First-principles data

With r2SCAN meta-GGA, we obtain for a neutral K vacancy (site 2 of 2) in K4Ag2SbBi (space group Amm2) (32-atom cell, from the pure elements) a formation energy of 1.82 eV.